Simulation summary

| Crystal | Space group | Case | Functional | E(ε) − E(0) [meV/atom] | Average in-plane stress (tensile positive) [GPa] |
|---|---|---|---|---|---|
| hexagonal MoN | P6₃/mmc, No. 194 | +1.2% biaxial strain in the (11-20) plane | SevenNet-0 (machine-learned potential) | 5.076 | 6.778 |